Relaxed structures from a DFT study of Ni on Si's site at the C core of the Frank partial of vacancy type in SiC (P63mc)

They can include metastable forms and reference structures, such as a clean host or a free molecule. Learned potentials proposed many of the starting structures, and made any amorphous part.

The defect in the dipole's cell (C360NiSi359, charge +2), relaxed in r2SCAN:
720
Lattice="15.9459 -19.0004 0.0069 16.0182 19.0004 0.1043 0 0 12.3107" pbc="T T T"
Si 17.695 -13.534 0.026
C 17.713 -11.62 0.038
C 15.939 -9.07 0.034
C 14.209 -6.496 0.033
Si 3.501 0.328 0.013
C 5.342 4.967 0.039
Si 21.257 -10.857 0.06
C 21.254 -8.977 0.061
Si 19.475 -8.42 0.055
Si 24.802 -8.031 0.069
C 19.488 -6.536 0.068
Si 15.994 -5.931 0.056
Si 21.243 -5.856 0.074
C 16.045 -4.061 0.082
C 21.261 -3.992 0.09
Si 12.575 -3.361 0.065
Si 17.808 -3.436 0.095
C 17.88 -1.563 0.131
C 12.704 -1.529 0.133
Si 16.144 -0.938 0.13
Si 21.362 -0.91 0.142
C 8.956 2.861 0.117
Si 5.348 3.049 0.07
C 14.28 3.403 0.13
C 19.483 3.422 0.141
Si 10.724 3.751 0.126
Si 21.241 3.989 0.14
Si 16.025 4.056 0.13
C 10.678 5.602 0.104
Si 7.099 5.783 0.079
C 21.268 5.849 0.103
C 16.001 5.928 0.111
Si 12.454 6.377 0.106
Si 17.765 6.571 0.108
C 7.123 7.677 0.071
C 12.466 8.252 0.091
C 17.765 8.465 0.089
Si 10.661 8.69 0.084
Si 15.99 9.079 0.088
C 10.666 10.567 0.068
Si 11.001 -0.908 0.157
C 10.984 0.885 0.192
C 16.114 0.928 0.157
Si 14.381 1.545 0.154
Si 19.535 1.553 0.202
C 21.27 0.918 0.29
Si 9.174 1.029 0.297
C 8.033 -3.377 1.349
Si 7.99 -5.278 1.435
C 25.257 0.463 1.355
C 16.761 -16.741 1.526
C 13.225 -14.038 1.522
Si 15.02 -13.482 1.542
C 9.727 -11.108 1.52
Si 13.284 -10.829 1.544
C 7.948 -8.402 1.494
Si 11.523 -8.169 1.53
C 11.539 -6.288 1.534
C 6.178 -5.686 1.484
C 2.638 -2.903 1.479
Si 4.474 -2.301 1.472
Si 24.231 -1.101 1.542
C 4.418 -0.394 1.514
Si 0.755 0.336 1.498
Ni 6.252 0.494 1.541
Si 27.18 0.532 1.498
Si 2.631 2.908 1.545
C 18.601 -14.173 1.568
Si 20.377 -13.455 1.592
C 15.04 -11.567 1.558
C 20.391 -11.546 1.599
Si 18.597 -10.971 1.583
C 18.598 -9.079 1.589
C 13.272 -8.938 1.552
C 23.928 -8.736 1.608
Si 16.832 -8.45 1.579
Si 22.121 -8.291 1.604
C 16.853 -6.563 1.593
C 22.124 -6.426 1.611
Si 18.618 -5.93 1.608
Si 13.357 -5.849 1.571
Si 23.872 -5.703 1.604
C 18.656 -4.059 1.63
C 13.418 -3.997 1.602
C 23.851 -3.884 1.6
Si 15.202 -3.425 1.623
Si 20.406 -3.399 1.636
Si 9.85 -3.077 1.557
Si 25.504 -2.971 1.598
C 29.114 -2.932 1.582
C 30.877 -0.302 1.582
C 6.294 2.525 1.567
C 27.357 2.52 1.582
Si 29.175 3.028 1.605
Si 7.99 3.36 1.636
Si 23.869 3.797 1.58
C 8.026 5.25 1.624
C 23.925 5.643 1.592
C 13.361 5.835 1.647
Si 25.747 5.995 1.609
Si 9.77 6.114 1.638
Si 15.12 6.536 1.647
Si 20.409 6.506 1.64
C 9.797 7.989 1.625
Si 7.981 8.392 1.612
C 15.12 8.422 1.63
C 20.414 8.389 1.621
Si 23.991 8.708 1.606
Si 13.329 8.944 1.627
Si 18.654 9.077 1.624
C 13.322 10.842 1.61
C 18.645 10.978 1.61
Si 11.514 11.304 1.606
Si 22.206 11.4 1.605
Si 16.861 11.634 1.609
C 11.502 13.217 1.595
C 16.849 13.557 1.596
Si 13.223 14.09 1.591
Si 18.646 14.173 1.594
Si 14.972 16.758 1.581
C 15.287 -1.559 1.663
C 20.496 -1.54 1.674
C 9.972 -1.236 1.708
Si 13.566 -0.93 1.669
Si 18.739 -0.935 1.675
C 13.544 0.914 1.69
C 18.689 0.929 1.728
Si 11.806 1.492 1.716
Si 16.954 1.562 1.697
C 11.66 3.305 1.667
C 16.885 3.437 1.672
C 22.083 3.36 1.684
Si 13.401 3.986 1.665
Si 18.634 4.056 1.675
C 18.632 5.931 1.65
C 8.722 -0.208 1.891
Si 22.162 1.515 1.869
C 7.402 -0.747 2.305
Si 24.474 1.274 2.839
Si 7.216 -2.604 2.862
C 14.028 -16.689 3.04
Si 8.857 -7.881 3.031
C 8.854 -5.985 2.996
Si 5.324 -4.963 3.023
C 5.371 -3.007 2.999
C 1.694 -0.314 3.03
Si 3.529 0.325 3.035
Si 15.853 -16.087 3.062
C 15.902 -14.164 3.082
Si 17.695 -13.535 3.103
Si 12.374 -13.301 3.062
C 17.713 -11.621 3.117
C 12.382 -11.39 3.078
Si 15.937 -10.963 3.103
Si 21.258 -10.858 3.143
Si 10.636 -10.584 3.062
C 15.94 -9.071 3.112
C 21.255 -8.978 3.141
C 10.607 -8.695 3.064
Si 14.185 -8.374 3.097
Si 19.475 -8.42 3.133
Si 24.802 -8.031 3.147
C 14.21 -6.496 3.11
C 19.488 -6.536 3.146
C 24.806 -6.163 3.143
Si 15.994 -5.932 3.133
Si 10.683 -5.611 3.07
Si 26.527 -5.263 3.141
C 10.74 -3.744 3.098
Si 12.577 -3.362 3.141
Si 22.998 -3.31 3.138
C 26.499 -3.335 3.135
Si 28.161 -2.331 3.116
C 23.159 -1.415 3.111
C 28.055 -0.269 3.064
Si 29.946 0.359 3.112
C 3.564 2.266 3.078
Si 5.356 3.013 3.088
C 24.689 3.092 3.1
Si 26.534 3.322 3.127
C 5.35 4.946 3.135
C 26.594 5.243 3.147
Si 23.067 6.322 3.14
C 23.072 8.196 3.144
C 10.666 10.567 3.147
C 21.306 10.841 3.146
Si 14.178 11.554 3.147
Si 19.542 11.583 3.147
C 14.154 13.496 3.132
C 19.539 13.508 3.134
Si 15.935 14.19 3.132
C 15.909 16.121 3.122
Si 17.731 16.755 3.121
Si 21.243 -5.856 3.152
C 16.045 -4.061 3.159
C 21.261 -3.992 3.168
Si 17.808 -3.436 3.172
C 17.881 -1.563 3.207
C 12.711 -1.531 3.206
Si 11.009 -0.908 3.229
Si 16.145 -0.938 3.204
Si 21.362 -0.91 3.22
C 16.115 0.927 3.23
Si 14.381 1.545 3.227
C 8.956 2.852 3.18
C 14.28 3.403 3.206
C 19.483 3.422 3.219
Si 10.721 3.748 3.198
Si 21.24 3.989 3.217
Si 16.025 4.056 3.207
C 10.678 5.601 3.18
Si 7.101 5.777 3.156
C 21.267 5.849 3.181
C 16.001 5.928 3.188
Si 12.454 6.376 3.183
Si 17.765 6.571 3.186
C 7.123 7.673 3.152
C 12.466 8.252 3.169
C 17.766 8.464 3.167
Si 10.661 8.689 3.162
Si 21.319 8.948 3.156
Si 15.99 9.079 3.166
C 15.977 10.983 3.151
C 11.019 0.887 3.266
Si 9.221 1.018 3.342
Si 19.534 1.553 3.279
C 21.269 0.918 3.368
C 8.042 -3.391 4.436
Si 6.179 0.404 4.422
C 25.257 0.463 4.433
Si 7.995 -5.283 4.518
Si 4.469 -2.3 4.538
C 16.766 -16.742 4.602
C 18.603 -14.179 4.644
C 13.225 -14.038 4.6
Si 15.02 -13.483 4.62
C 15.039 -11.568 4.636
C 9.727 -11.108 4.597
Si 13.284 -10.829 4.621
C 13.273 -8.939 4.629
C 7.948 -8.403 4.572
Si 11.524 -8.17 4.608
C 11.54 -6.289 4.611
Si 13.358 -5.85 4.648
C 6.18 -5.686 4.563
Si 9.858 -3.078 4.636
C 2.642 -2.89 4.555
Si 24.231 -1.1 4.62
C 4.447 -0.332 4.575
Si 0.768 0.335 4.57
Si 27.18 0.532 4.577
C 6.299 2.362 4.635
Si 2.635 2.903 4.611
Si 20.38 -13.469 4.67
C 20.392 -11.556 4.68
Si 18.599 -10.975 4.662
C 18.6 -9.082 4.667
C 23.928 -8.739 4.686
Si 16.833 -8.451 4.656
Si 22.122 -8.292 4.682
C 16.853 -6.564 4.671
C 22.125 -6.427 4.69
Si 18.619 -5.931 4.686
Si 23.873 -5.703 4.682
C 18.656 -4.059 4.707
C 13.421 -3.998 4.678
C 23.851 -3.884 4.678
Si 15.204 -3.426 4.7
Si 20.405 -3.399 4.713
Si 25.503 -2.971 4.676
C 29.116 -2.931 4.66
C 15.293 -1.56 4.738
Si 13.573 -0.93 4.744
C 30.886 -0.302 4.658
C 27.357 2.52 4.66
Si 29.175 3.028 4.683
Si 8.013 3.323 4.706
C 11.661 3.306 4.742
C 16.884 3.437 4.749
Si 23.869 3.797 4.658
Si 13.402 3.987 4.742
C 8.018 5.22 4.701
C 23.925 5.642 4.67
C 13.362 5.835 4.725
C 18.632 5.931 4.728
Si 25.746 5.995 4.687
Si 9.771 6.103 4.714
Si 15.121 6.536 4.724
Si 20.408 6.506 4.718
C 9.795 7.982 4.702
Si 7.981 8.388 4.69
C 15.121 8.422 4.709
C 20.414 8.389 4.699
Si 23.991 8.707 4.684
Si 13.329 8.944 4.705
Si 18.654 9.077 4.703
C 13.322 10.842 4.689
C 18.645 10.979 4.69
Si 11.514 11.303 4.684
Si 22.206 11.399 4.683
Si 16.862 11.635 4.687
C 11.502 13.217 4.673
C 16.851 13.561 4.674
Si 13.223 14.091 4.669
Si 18.648 14.177 4.67
Si 14.974 16.758 4.658
C 20.495 -1.54 4.751
C 10.007 -1.236 4.795
Si 18.738 -0.935 4.752
C 13.558 0.914 4.768
C 18.688 0.929 4.805
Si 11.825 1.494 4.788
Si 16.953 1.562 4.774
C 22.083 3.36 4.761
Si 18.633 4.056 4.753
C 8.807 -0.215 4.925
Si 22.161 1.515 4.947
C 7.467 -0.686 5.236
Si 7.223 -2.559 5.91
Si 24.473 1.275 5.917
C 14.031 -16.689 6.117
Si 15.856 -16.088 6.139
Si 12.373 -13.302 6.139
Si 10.636 -10.585 6.139
C 10.608 -8.696 6.141
Si 8.858 -7.883 6.109
C 8.859 -5.99 6.074
Si 10.687 -5.612 6.147
Si 5.331 -4.952 6.098
C 5.377 -2.975 6.07
C 1.706 -0.313 6.112
C 28.058 -0.269 6.141
Si 3.519 0.338 6.121
C 15.903 -14.166 6.16
Si 17.696 -13.539 6.18
C 17.712 -11.625 6.194
C 12.381 -11.39 6.156
Si 15.938 -10.965 6.18
Si 21.26 -10.864 6.219
C 15.941 -9.072 6.189
C 21.257 -8.982 6.218
Si 14.185 -8.374 6.174
Si 19.477 -8.423 6.211
Si 24.803 -8.032 6.225
C 14.211 -6.497 6.187
C 19.489 -6.538 6.224
C 24.807 -6.164 6.221
Si 15.995 -5.933 6.21
Si 21.244 -5.856 6.23
Si 26.528 -5.263 6.219
C 16.046 -4.062 6.236
C 21.26 -3.992 6.246
C 10.748 -3.747 6.175
Si 12.584 -3.364 6.218
Si 22.998 -3.31 6.215
C 26.5 -3.334 6.213
Si 28.162 -2.33 6.194
C 23.158 -1.415 6.189
Si 29.952 0.359 6.189
C 3.56 2.262 6.157
Si 5.347 2.967 6.175
C 24.689 3.092 6.178
Si 26.534 3.322 6.205
C 5.363 4.902 6.201
C 26.594 5.243 6.225
Si 7.106 5.761 6.232
Si 23.067 6.322 6.218
C 7.124 7.661 6.228
C 23.072 8.196 6.222
C 12.466 8.251 6.246
C 17.765 8.465 6.245
Si 10.66 8.686 6.239
Si 21.319 8.949 6.234
Si 15.991 9.08 6.244
C 10.666 10.565 6.224
C 21.307 10.842 6.225
C 15.978 10.984 6.229
Si 14.178 11.555 6.224
Si 19.544 11.587 6.225
C 14.155 13.497 6.21
C 19.544 13.517 6.212
Si 15.936 14.191 6.21
C 15.912 16.123 6.2
Si 17.732 16.757 6.201
Si 17.809 -3.436 6.25
C 17.882 -1.563 6.285
C 12.731 -1.534 6.285
Si 11.039 -0.907 6.307
Si 16.147 -0.939 6.282
Si 21.361 -0.91 6.298
C 11.042 0.89 6.338
C 16.118 0.927 6.31
Si 14.386 1.545 6.306
C 8.956 2.843 6.264
C 14.279 3.403 6.285
C 19.482 3.422 6.297
Si 10.728 3.747 6.276
Si 21.24 3.988 6.295
Si 16.024 4.056 6.285
C 10.677 5.598 6.258
C 21.267 5.849 6.259
C 16.001 5.928 6.266
Si 12.454 6.376 6.261
Si 17.765 6.571 6.264
C 21.268 0.918 6.445
Si 9.249 1.017 6.423
Si 19.533 1.552 6.357
C 8.049 -3.381 7.492
C 25.258 0.463 7.51
C 7.948 -8.402 7.65
C 6.183 -5.678 7.639
Si 8 -5.276 7.588
C 2.645 -2.886 7.634
Si 4.472 -2.296 7.622
C 16.769 -16.743 7.681
C 18.604 -14.182 7.721
C 13.225 -14.038 7.677
Si 15.02 -13.483 7.697
Si 20.385 -13.486 7.744
C 15.039 -11.568 7.713
C 9.727 -11.108 7.675
Si 18.601 -10.98 7.737
Si 13.284 -10.829 7.699
C 18.602 -9.086 7.744
C 13.273 -8.939 7.707
Si 16.834 -8.453 7.734
Si 11.525 -8.17 7.685
C 16.854 -6.565 7.749
C 11.542 -6.289 7.689
Si 13.359 -5.85 7.726
Si 9.864 -3.072 7.705
C 29.117 -2.93 7.738
Si 24.23 -1.1 7.697
C 4.44 -0.323 7.674
C 30.89 -0.301 7.737
Si 0.774 0.335 7.653
Si 27.181 0.532 7.654
C 6.297 2.347 7.734
C 27.358 2.52 7.737
Si 2.634 2.904 7.698
Si 23.868 3.797 7.736
C 23.925 5.643 7.747
Si 13.224 14.091 7.746
Si 18.651 14.18 7.749
Si 14.976 16.759 7.737
C 20.396 -11.568 7.751
C 23.928 -8.741 7.763
Si 22.123 -8.292 7.759
C 22.125 -6.427 7.767
Si 18.619 -5.931 7.764
Si 23.873 -5.703 7.759
C 18.656 -4.059 7.785
C 13.423 -3.999 7.757
C 23.851 -3.884 7.755
Si 15.206 -3.426 7.778
Si 20.405 -3.399 7.791
Si 25.503 -2.971 7.753
C 15.298 -1.56 7.819
C 20.495 -1.54 7.83
Si 13.581 -0.931 7.825
Si 18.738 -0.935 7.831
Si 6.143 0.427 7.771
C 13.561 0.914 7.85
Si 29.176 3.028 7.76
Si 8.019 3.32 7.796
C 11.66 3.306 7.824
C 16.884 3.437 7.828
C 22.083 3.359 7.839
Si 13.402 3.987 7.821
Si 18.633 4.055 7.831
C 8.017 5.215 7.781
C 13.361 5.835 7.803
C 18.632 5.931 7.806
Si 25.746 5.995 7.765
Si 9.772 6.102 7.793
Si 15.121 6.536 7.802
Si 20.408 6.506 7.796
C 9.795 7.98 7.78
Si 7.981 8.385 7.766
C 15.12 8.422 7.786
C 20.414 8.389 7.777
Si 23.99 8.708 7.762
Si 13.329 8.944 7.782
Si 18.654 9.078 7.781
C 13.322 10.842 7.766
C 18.647 10.981 7.767
Si 11.515 11.303 7.761
Si 22.207 11.403 7.76
Si 16.863 11.637 7.765
C 11.503 13.217 7.751
C 16.854 13.563 7.752
C 10.021 -1.23 7.857
C 18.688 0.929 7.885
Si 11.829 1.495 7.871
Si 16.952 1.561 7.855
C 8.827 -0.195 7.975
Si 22.161 1.515 8.024
C 7.477 -0.694 8.261
Si 7.227 -2.558 8.959
Si 24.474 1.274 8.994
C 8.858 -5.984 9.149
C 5.381 -2.968 9.148
C 14.031 -16.689 9.194
Si 15.855 -16.087 9.218
C 15.903 -14.165 9.236
Si 12.374 -13.301 9.217
C 12.381 -11.39 9.233
Si 10.636 -10.584 9.217
C 10.608 -8.694 9.219
Si 8.858 -7.88 9.186
Si 10.687 -5.612 9.223
Si 5.332 -4.948 9.177
C 10.747 -3.746 9.249
C 1.709 -0.31 9.201
C 28.057 -0.269 9.218
Si 3.525 0.346 9.242
C 3.561 2.268 9.246
Si 17.695 -13.537 9.258
C 17.712 -11.624 9.27
Si 15.937 -10.964 9.257
Si 21.26 -10.861 9.292
C 15.94 -9.071 9.267
C 21.257 -8.981 9.293
Si 14.185 -8.374 9.252
Si 19.476 -8.422 9.288
Si 24.803 -8.032 9.301
C 14.21 -6.496 9.266
C 19.489 -6.538 9.301
C 24.806 -6.164 9.298
Si 15.995 -5.932 9.289
Si 21.243 -5.856 9.307
Si 26.528 -5.263 9.296
C 16.045 -4.061 9.316
C 21.26 -3.993 9.323
Si 12.584 -3.363 9.296
Si 17.808 -3.436 9.329
Si 22.998 -3.31 9.293
C 26.5 -3.334 9.29
Si 28.162 -2.33 9.271
C 23.158 -1.415 9.267
Si 29.95 0.36 9.266
Si 5.348 2.973 9.293
C 24.689 3.092 9.255
Si 26.535 3.322 9.282
C 5.362 4.907 9.282
C 26.594 5.243 9.303
C 10.676 5.598 9.337
Si 7.105 5.764 9.313
C 21.267 5.849 9.337
C 16.001 5.928 9.344
Si 23.067 6.323 9.296
Si 12.454 6.376 9.339
Si 17.765 6.572 9.341
C 7.123 7.663 9.305
C 23.072 8.196 9.3
C 12.466 8.251 9.324
C 17.765 8.465 9.322
Si 10.66 8.687 9.317
Si 21.319 8.95 9.311
Si 15.991 9.08 9.322
C 10.666 10.565 9.301
C 21.308 10.844 9.301
C 15.978 10.985 9.306
Si 14.179 11.555 9.302
Si 19.545 11.589 9.303
C 14.156 13.498 9.288
C 19.546 13.519 9.289
Si 15.937 14.193 9.289
C 15.914 16.125 9.278
Si 17.735 16.76 9.284
C 17.881 -1.563 9.365
C 12.73 -1.534 9.362
Si 11.039 -0.905 9.38
Si 16.145 -0.938 9.364
Si 21.361 -0.91 9.376
C 11.035 0.89 9.419
C 16.114 0.927 9.392
Si 14.38 1.544 9.39
Si 19.534 1.552 9.435
C 8.95 2.844 9.352
C 14.279 3.403 9.364
C 19.482 3.422 9.375
Si 10.725 3.747 9.359
Si 21.24 3.989 9.373
Si 16.024 4.055 9.363
C 21.269 0.918 9.523
Si 9.239 1.014 9.481
C 8.042 -3.369 10.568
C 25.257 0.463 10.587
C 7.948 -8.402 10.726
C 6.182 -5.68 10.716
Si 7.995 -5.272 10.663
C 2.65 -2.883 10.714
Si 4.481 -2.284 10.713
Si 0.762 0.337 10.733
Si 27.181 0.532 10.731
C 16.765 -16.74 10.759
C 18.601 -14.175 10.798
C 13.225 -14.038 10.755
Si 15.02 -13.483 10.775
Si 20.376 -13.46 10.819
C 15.039 -11.567 10.791
C 20.391 -11.55 10.821
C 9.727 -11.108 10.753
Si 18.597 -10.973 10.813
Si 13.284 -10.829 10.776
C 18.599 -9.08 10.821
C 13.272 -8.938 10.785
C 23.928 -8.738 10.839
Si 16.832 -8.45 10.812
Si 22.122 -8.291 10.836
Si 11.524 -8.169 10.763
C 16.853 -6.564 10.827
C 22.125 -6.427 10.844
C 11.539 -6.287 10.767
Si 18.619 -5.93 10.841
Si 13.357 -5.849 10.804
Si 23.872 -5.703 10.837
C 13.419 -3.997 10.837
C 23.851 -3.884 10.833
Si 9.862 -3.08 10.782
Si 25.504 -2.971 10.831
C 29.115 -2.931 10.815
Si 24.231 -1.101 10.775
C 4.452 -0.315 10.788
C 30.883 -0.301 10.813
C 6.293 2.396 10.846
C 27.357 2.52 10.814
Si 2.631 2.909 10.786
Si 29.176 3.028 10.837
Si 23.869 3.797 10.813
C 23.925 5.643 10.825
Si 25.747 5.996 10.842
Si 7.981 8.39 10.844
Si 23.991 8.708 10.84
C 13.322 10.842 10.843
C 18.647 10.981 10.843
Si 11.514 11.304 10.838
Si 22.208 11.403 10.837
Si 16.863 11.637 10.842
C 11.502 13.217 10.828
C 16.854 13.564 10.829
Si 13.223 14.091 10.824
Si 18.652 14.182 10.828
Si 14.974 16.758 10.815
C 18.656 -4.059 10.863
Si 15.202 -3.425 10.857
Si 20.406 -3.399 10.869
C 15.29 -1.559 10.899
C 20.495 -1.54 10.908
C 10.014 -1.239 10.925
Si 13.569 -0.93 10.908
Si 18.738 -0.935 10.909
C 13.546 0.914 10.934
Si 16.953 1.562 10.933
Si 8.01 3.333 10.886
C 11.659 3.306 10.904
C 16.884 3.437 10.905
C 22.083 3.36 10.917
Si 13.401 3.986 10.9
Si 18.634 4.056 10.909
C 8.017 5.226 10.861
C 13.361 5.835 10.881
C 18.632 5.931 10.883
Si 9.77 6.106 10.872
Si 15.12 6.536 10.88
Si 20.408 6.506 10.873
C 9.795 7.984 10.858
C 15.12 8.422 10.863
C 20.414 8.389 10.854
Si 13.329 8.944 10.86
Si 18.654 9.078 10.857
C 8.808 -0.249 11.009
C 18.689 0.929 10.963
Si 11.808 1.494 10.955
Si 22.162 1.515 11.102
Si 6.09 0.518 11.305
C 7.507 -0.701 11.39
Si 7.227 -2.579 12.065
Si 24.474 1.274 12.072
C 8.853 -5.982 12.227
C 5.383 -2.989 12.227
C 14.029 -16.689 12.272
Si 15.853 -16.086 12.297
C 15.903 -14.163 12.314
Si 12.374 -13.301 12.294
C 12.381 -11.389 12.311
Si 15.938 -10.963 12.335
Si 10.635 -10.584 12.294
C 10.607 -8.694 12.297
Si 14.184 -8.373 12.33
Si 8.856 -7.879 12.263
Si 10.683 -5.611 12.302
Si 5.331 -4.954 12.253
C 10.739 -3.745 12.331
Si 28.161 -2.331 12.348
C 23.159 -1.415 12.344
C 1.681 -0.313 12.277
C 28.055 -0.269 12.296
Si 29.946 0.359 12.344
C 3.559 2.275 12.324
C 24.689 3.092 12.333
C 24.806 -6.163 12.375
Si 26.527 -5.263 12.373
Si 22.998 -3.31 12.37
C 26.499 -3.335 12.368
Si 26.535 3.322 12.36
C 26.594 5.243 12.38
Si 23.067 6.323 12.374
C 23.072 8.196 12.377
Si 21.319 8.949 12.389
C 21.307 10.842 12.378
C 15.977 10.983 12.383
Si 14.178 11.555 12.379
Si 19.544 11.586 12.38
C 14.154 13.496 12.365
C 19.544 13.514 12.367
Si 15.935 14.19 12.366
C 15.909 16.121 12.355
Si 17.73 16.756 12.363
